We ran r2SCAN+rVV10//rev-vdW-DF2 on the reaction Ru(MeCp)2* → Ru(MeCp)* + (MeCp)* on Ru(0001) precovered with 7.5 NH per nm² (simulation cell of 1.59 nm² in the surface plane) (remark: the same calculation in rev-vdW-DF2 missed its lab check on clean surfaces' barriers; the layer has a lower arrangement that the search missed; DFT didn't follow the whole path) and found that its activation energy from the adsorbed reactant is 1.90 eV and its saddle-point energy with respect to the gaseous reactant is 0.71 eV.